Computed values

formula  space group  theory  compression modulus [GPa]
ZnZr5  P4/mmm, tetragonal  HSE03  94
SnRh4Sc5  P4/mmm, tetragonal  GGA-PBEsol  121
AgMgRbTe2  I-4m2, tetragonal  GGA-PBEsol  23
VZnO3  Cmcm, orthorhombic  GGA-PBEsol  130